{"formula": "dissociative ionization of gas-phase GeHF₂ by electron impact to give GeHF⁺ + F + 2e⁻", "xc": "ωB97M-V//ωB97X-D3(BJ)", "remark": "not checked against measurements", "thermochemical threshold energy at 0 K [eV]": 13.50}
{"formula": "the gas-phase dissociative electron attachment e⁻ + In(OMe)3 → In(OMe)2⁻ + OCH3", "xc": "r2SCAN-D4//ωB97X-D3(BJ)", "remark": "not checked against measurements", "thermochemical threshold energy at 0 K [eV]": 0.08}
{"formula": "electron-induced loss of a singly charged oxygen cation from gas-phase IrO₂Cl₂ leaving neutral IrOCl₂ and 2 free electrons", "xc": "CCSD(T)//ωB97X-D3(BJ)", "remark": "not checked against measurements; some of this molecule's thresholds have a large triples correction", "thermochemical threshold energy at 0 K [eV]": 16.68}
{"formula": "gas-phase dissociative ionization e⁻ + IrCp(CO)(NH3) → IrCp(NH3) + CO⁺ + 2 e⁻", "xc": "ωB97M-V//ωB97X-D3(BJ)", "remark": "not checked against measurements", "thermochemical threshold energy at 0 K [eV]": 16.91}
{"formula": "dissociative ionization of gas-phase HfF₃(NH₂) by electron impact to give HfF₂(NH₂)⁺ + F + 2e⁻", "xc": "B2GP-PLYP-D3(BJ)//ωB97X-D3(BJ)", "remark": "not checked against measurements", "thermochemical threshold energy at 0 K [eV]": 14.09}
{"formula": "the gas-phase dissociative ionization e⁻ + Fe(CO)5 → Fe(CO)4 + CO⁺ + 2 e⁻", "xc": "r2SCAN-D4//ωB97X-D3(BJ)", "remark": "the double hybrid and the other functionals disagree; a ground state's spin is unsure", "thermochemical threshold energy at 0 K [eV]": 15.70}
{"formula": "electron-induced loss of a singly charged oxygen cation from gas-phase SbOBr₂ leaving neutral SbBr₂ and 2 free electrons", "xc": "CCSD(T)//ωB97X-D3(BJ)", "remark": "not checked against measurements", "thermochemical threshold energy at 0 K [eV]": 16.41}
{"formula": "electron-impact polar dissociation of P(NH₂) gas to NH₂⁻ + P⁺", "xc": "ωB97M-V//ωB97X-D3(BJ)", "remark": "not checked against measurements; a ground state's spin is unsure", "thermochemical threshold energy at 0 K [eV]": 12.80}